Simulation summary

Formula, Symmetry, System, Functional, Remark, Result
orthorhombic Hf8Zn11GaAl12, #69, -, optB88-vdW, "doubtful: the average over energy may be far from the value at the Fermi level itself, and can even change the other way", DOS near E_F (about ±0.4 eV) 0.277 states/eV per atom
Mg2Sn5, P4/mbm, "Pb substituting for Sn (site 1 of 2), 10% Pb", PBEsol, doubtful, DOS near E_F (about ±0.4 eV) 0.469 states/eV per atom
tetragonal FeSi2, -, "Rh dopant on a Si site, site fraction 1/16", mBEEF, -, DOS near E_F (about ±0.4 eV) 0.290 states/eV per atom
Cr3S4-type Co3Se4, -, -, rev-vdW-DF2, -, DOS near E_F (about ±0.4 eV) 0.746 states/eV per atom; spin polarisation in the vicinity of the Fermi level -20.61 %; maximum spin magnetic moment on a single atom 1.152 Bohr magnetons
HfZrCr4, F-43m, "neutral Cr-on-Hf antisite, 24-atom cell", PBEsol+SOC, -, DOS near E_F (about ±0.4 eV) 0.864 states/eV per atom; M_tot per cell 0.289 Bohr magnetons; maximum spin magnetic moment on a single atom 1.600 Bohr magnetons; maximum on-site orbital magnetic moment (absolute value) 0.033 Bohr magnetons
orthorhombic Y2Ni3TiGe4, #21, "Ga dopant on a Ge site (site 1 of 3), site fraction 1/12", HSE06, -, DOS near E_F (about ±0.4 eV) 0.327 states/eV per atom
tetragonal ScInBiO2, #107, -, MS1, -, DOS near E_F (about ±0.4 eV) 0.203 states/eV per atom
tetragonal ZrPd12Bi3, #123, -, r2SCAN-L, -, DOS near E_F (about ±0.4 eV) 0.523 states/eV per atom
Mg4Au3Cu, R-3m, -, SOGGA, -, DOS near E_F (about ±0.4 eV) 0.288 states/eV per atom
orthorhombic NpPd5Al2, #69, "neutral Pd vacancy defect (12-fold site), 32-atom supercell", r²SCAN, -, DOS near E_F (about ±0.4 eV) 0.480 states/eV per atom; M_tot per cell 0.062 Bohr magnetons; maximum spin magnetic moment on a single atom 3.776 Bohr magnetons
rhombohedral Au2GeSb, #166, "neutral antisite Ge on the Sb sublattice, 28-atom supercell", PBEsol, -, DOS near E_F (about ±0.4 eV) 0.454 states/eV per atom
Sc3Ni8In, P3m1, "neutral Ni vacancy (site 1 of 4), 36-atom cell", LDA, -, DOS near E_F (about ±0.4 eV) 0.819 states/eV per atom